DFT results

Within HSE, Ge2Si4W3 (C222, orthorhombic) is found to have a formation energy from the elements of -0.13 eV per atom.
Br5ClMgPb2 (Cm, monoclinic) was studied in SCAN+rVV10, where its harmonic mean of the directional hole effective masses equals 1.119 m₀.
Within GGA-PBEsol, TaV2C3 (P-6m2) is found to have an elastic stiffness c13 of 164.1 GPa, an elastic stiffness c33 of 698.0 GPa, an elastic stiffness c44 of 84.27 GPa, a largest atomic spin magnetic moment of 0.469 μ_B, a Voigt-Reuss-Hill Poisson ratio ν_VRH of 0.303 and an isotropic aggregate VP of 7.286 km s⁻¹.
Within r²SCAN, Ga5P4Sb (R3m) (at 4.5 GPa) is found to have a lowest Γ-point phonon frequency excluding acoustic modes (imaginary reported as negative) of 41.01 1/cm.
Within HSE, Ag2NiS4Sn (Fmm2, orthorhombic) is found to have a formation energy from the elements of -0.41 eV per atom.
Within GGA-PBEsol, CuNbTiW (Pmmm, orthorhombic) is found to have a Voigt-Reuss-Hill Poisson ratio ν_VRH of 0.337, an isotropic aggregate VP of 5.218 km s⁻¹, a polycrystalline shear wave velocity of 2.585 km s⁻¹ and a Debye characteristic temperature from elastic data of 348.6 K.
HfW (P4/nmm, tetragonal) was studied in HSE, where its average volume per atom equals 18.9 Å3/atom.
Within GGA-PBEsol, IrPTe (P2_13, cubic) is found to have a lowest Γ-point phonon frequency excluding acoustic modes (imaginary reported as negative) of 107.4 1/cm, an average high-frequency dielectric constant of 18.17, an average κL at 300 K of 37.36 W/m-K, an average lattice thermal conductivity of the isotopically pure crystal at 300 K of 40.46 W/m-K, a directionally averaged long-wavelength refractive index of 4.263 and a linear birefringence (e-ray index minus o-ray index) of 0.000.
Within HSE, LaPRh (I4_1md, tetragonal) (-1.6% uniaxial strain along [110]) is found to have a mean density of states in a window of roughly ±0.2 eV centred on EF of 0.387 states/eV per atom, a ΔE vs. the undeformed cell of 1.984 meV atom⁻¹ and a tension-positive uniaxial stress of -2.050 GPa.
kesterite Ag2SnTe4Zn (+1.5% biaxial strain in the (001) plane) was studied in GGA-PBEsol, where its average volume per atom equals 31.4 Å3/atom.
Within GGA-PBEsol, ordered Al0.5Ga0.5SbO4 (P2, monoclinic) (+0.5% biaxial strain in the (001) plane) is found to have a ΔE vs. the undeformed cell of 0.580 meV atom⁻¹ and a mean biaxial stress (tension positive) of 1.779 GPa.
Within r²SCAN, Au2Al (P63/mmc) (remark: doubtful: it relaxed to a cell whose proportions differ from the given one's by over 8%; without LO-TO splitting) is found to have a highest phonon wavenumber at q = 0 (without LO–TO splitting) of 302 1/cm.
C2NV3 (Immm, orthorhombic) (+1% biaxial strain in the (001) plane) was studied in rVV10, where its mean density of states in a window of roughly ±0.2 eV centred on EF equals 0.655 states/eV per atom.
Within r²SCAN, B2Ru (Pmmn, orthorhombic) (-0.5% biaxial strain in the (100) plane) is found to have a mean density of states in a window of roughly ±0.2 eV centred on EF of 0.197 states/eV per atom, a ΔE vs. the undeformed cell of 0.950 meV atom⁻¹ and a mean biaxial stress (tension positive) of -3.379 GPa.
Within r²SCAN, Cd4ZnHgSe6 (P1) is found to have a formation energy from the elements of -0.68 eV per atom.
Within GGA-PBEsol, CuHfPd (I4mm, tetragonal) is found to have a B0 of 168 GPa.
AlAsLaP (R3m, rhombohedral) was studied in r²SCAN, where its crystal density equals 3.885 g/cm^3, its average nearest-neighbor distance ⟨dNN⟩ equals 2.573 Å, its a equals 4.249 Å, its length of lattice vector c equals 44.57 Å and its ⟨d⟩ from the La site to its 4 NNs equals 2.823 Å.
ordered Sn0.375Si0.625 (Cm, monoclinic) was studied in r²SCAN, where its average volume per atom equals 25.2 Å3/atom.
Within GGA-PBEsol, RhTa (Cmcm, orthorhombic) (remark: without LO-TO splitting) is found to have a highest phonon wavenumber at q = 0 (without LO–TO splitting) of 227 1/cm.
AlBiCu (P6_3mc, hexagonal) was studied in GGA-PBEsol, where its formation energy from the elements equals 0.14 eV per atom.
Within B3PW91, LaMnO6Sb (P312, trigonal) (-1% biaxial strain in the (10-10) plane) is found to have a magnetic moment of 0.33 Bohr magnetons per atom.
OSc2Se (R-3m, rhombohedral) was studied in r2SCAN+D3(BJ), where its mean density of states in a window of roughly ±0.4 eV centred on EF equals 0.288 states/eV per atom.
Ba3Ga2O6 (I4/mmm, tetragonal) (on the lattice of Sr3Ga2O6) was studied in GGA-PBEsol, where its lowest Γ-point phonon frequency excluding acoustic modes (imaginary reported as negative) equals 69.30 1/cm.
Within PBEsol+SOC, N3Nb4Ti2 (Cm, monoclinic) is found to have a mean density of states in a window of roughly ±0.2 eV centred on EF of 0.379 states/eV per atom.
AgC2N3 (Pnma, orthorhombic) (-2% uniaxial strain along [001]) was studied in GW (G₀W₀@PBE), where its computed direct band gap equals 5.561 eV.
BaCuGa3 (I4mm, tetragonal) was studied in PBEsol+D3, where its mean density of states in a window of roughly ±0.2 eV centred on EF equals 0.419 states/eV per atom.
Within GGA-PBEsol, B2 VRu (Pm-3m) is found to have an elastic stiffness c44 of 110.6 GPa, a Voigt-Reuss-Hill Poisson ratio ν_VRH of 0.356, an isotropic aggregate VP of 6.407 km s⁻¹, a polycrystalline shear wave velocity of 3.031 km s⁻¹ and a Debye characteristic temperature from elastic data of 430.6 K.
Within LDA (VWN), CrNi5 (P-62m, hexagonal) is found to have a mean density of states in a window of roughly ±0.2 eV centred on EF of 1.618 states/eV per atom and a largest atomic spin magnetic moment of 0.000 μ_B.
Cu2Au7 (P-31m) was studied in EAM (force field), where its average volume per atom equals 15.9 Å3/atom.
Within HSE, Al2LiTi3 (Cmmm, orthorhombic) (on the lattice of Ti3ZnAl2) is found to have a mean density of states in a window of roughly ±0.2 eV centred on EF of 0.689 states/eV per atom.
Within PET-OMAD-S (machine-learned potential), SnSi3 (P-3m1) (+3% uniaxial strain along [0001]) is found to have a ΔE vs. the undeformed cell of 8.568 meV atom⁻¹ and a tension-positive uniaxial stress of 3.870 GPa.
FePdPtTa (I-4m2, tetragonal) (+2% biaxial strain in the (001) plane) was studied in HSE, where its average volume per atom equals 15.2 Å3/atom.